First-principles data

- orthorhombic Sc2TeSe2 (space group Immm), N_Te: r²SCAN+rVV10 with HSE06 band edges (0/−1) defect level above the top of the valence band 0.01 eV, (0/−1) defect level below the bottom of the conduction band 1.33 eV